Calculations on Pt2Te [P63/mmc] with r2SCAN+rVV10 yield a density of 14.83 g/cm³, an energy above competing phases of 66 meV/atom, a cohesive energy of 5.10 eV/atom and a states at Fermi level of 0.49 per eV per atom.
With r2SCAN+rVV10, we obtain for Ga5P3Se3 [Pmm2] a density of 4.64 g/cm³, an energy above competing phases of 5 meV/atom and a cohesive energy of 3.67 eV/atom.
Calculations on spinel magnesium cobaltite with r²SCAN yield a density of 5.19 g/cm³, an energy above competing phases of -36 meV/atom and a cohesive energy of 5.03 eV/atom.
With r²SCAN, we obtain for CaCo2Si3 [I4/mmm] a density of 4.47 g/cm³, an energy above competing phases of 151 meV/atom, a cohesive energy of 4.62 eV/atom and a states at Fermi level of 0.51 per eV per atom.
With optB86b-vdW, we obtain for ScInTe3 [R3m] a density of 5.49 g/cm³ and an energy above competing phases of 16 meV/atom.
Calculations on Cd2Ge2AsP3 [C2] with r2SCAN+rVV10 yield a density of 4.89 g/cm³, an energy above competing phases of 3 meV/atom and a cohesive energy of 3.21 eV/atom.
Calculations on CuMnInSe3 [P-4] with r2SCAN+rVV10 yield a density of 5.36 g/cm³, an energy above competing phases of 12 meV/atom and a cohesive energy of 3.71 eV/atom.
Calculations on KYBeF6 [P21/m] with r²SCAN yield a density of 3.54 g/cm³, an energy above competing phases of -19 meV/atom and a cohesive energy of 5.45 eV/atom.
With r²SCAN, we obtain for Li2PdGe [F-43m] a density of 5.86 g/cm³, an energy above competing phases of -13 meV/atom, a cohesive energy of 3.33 eV/atom and a states at Fermi level of 0.33 per eV per atom.
With r2SCAN+rVV10, we obtain for Hf3SiO8 [P-43m] a density of 9.26 g/cm³, an energy above competing phases of 59 meV/atom and a cohesive energy of 7.60 eV/atom.
Calculations on Mg14AgIn [P4/mmm] with r²SCAN yield a density of 2.69 g/cm³, an energy above competing phases of 34 meV/atom, a cohesive energy of 1.86 eV/atom and a states at Fermi level of 0.38 per eV per atom.
With OFR2, we obtain for beta-diniobium nitride [P-31m] a density of 8.27 g/cm³ and a states at Fermi level of 0.39 per eV per atom. Experimentally, Nb2N (hexagonal close-packed, P63/mmc) has a density of 8.08 g/cm³ (pycnometry).